According to SevenNet-l3i5 (machine-learned potential), Al$_{2}$LuLaO$_{6}$ (I$\bar{4}$2m, No. 121) (+2% equibiaxial strain in (001)) has a volume of 10.8 Å³ per atom.